Within r²SCAN molecular dynamics, the recoil ejection of O from the surface of α-cristobalite SiO2(101) with 4.9 Si-H per nm² (individual trajectory of oxygen recoiling perpendicularly outward from 1.34 Å below the slab's highest atom, initial kinetic energy 12.53 eV, 2 O–Si bonds to the surface, 0 K, 1.63 nm² cell) is found to have a magnetization integrated over the atomic spheres of the O at 74.47 fs of 1.48 μB and a magnetization integrated over the atomic spheres of the O at 101.75 fs of 1.55 μB.